Calculated properties

compound  symmetry  case  method  result
Zn3CdSe2Te2  Pm  +1.2% biaxial strain parallel to (001)  Stillinger-Weber (force field)  energy relative to the unstrained cell 2.670 meV/atom; mean in-plane stress, positive in tension 1.308 GPa
Mo2SeTe3  Imm2  +2% biaxial strain in the (010) plane, other dimensions held  rev-vdW-DF2  energy relative to the unstrained cell 9.508 meV/atom; mean in-plane stress, positive in tension 3.071 GPa
GaInPSb  P3m1  +1.5% [1-100]/[11-20] shear strain  PET-OMAD-S (machine-learned potential)  energy relative to the unstrained cell 0.280 meV/atom; shear stress 0.209 GPa
AuAg9In2  Cmmm  -1.6% uniaxial strain along [100]  PET-MAD-S 1.6 (machine-learned potential)  energy relative to the unstrained cell 1.141 meV/atom; uniaxial stress, positive in tension -1.328 GPa